Simulation summary

Y2Ru (I4/mcm), (211) surface; PBE; surface energy γ 0.9 J/m2
Ir2ZnAl (Fm-3m), (210) surface; r2SCAN; surface energy γ 2.6 J/m2